1. Ti5Ga2N3 (space group R-3m), at 2 GPa: DFT-r2SCAN lattice constant a 2.990 Å, lattice constant c 46.97 Å, density 5.766 g/cm³, mean distance to the nearest neighbour 2.213 Å, shortest distance from Ga to its first shell of neighbours 2.749 Å, longest distance from Ga to its first shell of neighbours 2.990 Å
2. ordered Ga0.5Al0.5P0.5As0.5 (space group Pmm2, No. 25), -1% biaxial strain in the (001) plane: sX-LDA theoretical band gap 1.5 eV
3. AgAu7CuSn2 (space group Cm): DFT-r2SCAN volume 19 Å³/atom
4. W2Nb (space group Cmcm, No. 63): DFT-HSE06 density of states within about 0.2 eV of the Fermi level 0.361 states/eV per atom